First-principles data

When PbCd3Se2S2 [P1] (Cm-ordered, unlike-pair fraction 54%) is calculated with SevenNet-l3i5 (machine-learned potential), the configurational energy relative to the ordered Cm structure containing 64% unlike pairs is 16.21 meV atom⁻¹.